First-principles data

isolated slab with 10 metal-atom layers built from bulk P42/nmc ZrO$_{2}$ in the (112) orientation, hkl relative to a 3.6 Å × 3.6 Å × 5.2 Å cell, unpassivated by r2SCAN+rVV10 (remark: not checked against measurements) -> effective coordination number in cation layer 1 (counted from the surface, mean of both faces) 5.2, effective coordination number in cation layer 2 (counted from the surface, mean of both faces) 6.0, effective coordination number in cation layer 3 (counted from the surface, mean of both faces) 6.75, effective coordination number in cation layer 4 (counted from the surface, mean of both faces) 6.4, effective coordination number in cation layer 5 (counted from the surface, mean of both faces) 6.7
a free-standing (011) film of 8 cation layers cut from polar orthorhombic (Pca21) HfO2, polar axis c, in-plane lattice relaxed, with areas as cut, with 1 × (OH⁻ added on the positive face and H⁺ added on the negative face) per 37 Å² cell by r2SCAN+rVV10 (remark: not checked against measurements) -> effective coordination number in cation layer 1 (counted from the polarization's positive face) 5.6, effective coordination number in cation layer 2 (counted from the polarization's positive face) 6.5, effective coordination number in cation layer 3 (counted from the polarization's positive face) 6.8, effective coordination number in cation layer 4 (counted from the polarization's positive face) 6.7, effective coordination number in cation layer 5 (counted from the polarization's positive face) 6.7, effective coordination number in cation layer 6 (counted from the polarization's positive face) 6.7
freestanding (110)-oriented Hf$_{0.5}$Zr$_{0.5}$O$_{2}$ thin film 8 cation layers thick, cut from the ferroelectric orthorhombic Pca2_1 phase, polar c axis, alternating Hf/Zr planes, 3 × (O → 2 F) per 37 Å² surface cell on each side by r2SCAN+rVV10 (remark: not checked against measurements; it may have no barrier to the lower form; only metastable) -> effective coordination number in cation layer 1 (counted from the surface, mean of both faces) 5.7, effective coordination number in cation layer 2 (counted from the surface, mean of both faces) 6.9, effective coordination number in cation layer 3 (counted from the surface, mean of both faces) 6.85, effective coordination number in cation layer 4 (counted from the surface, mean of both faces) 6.6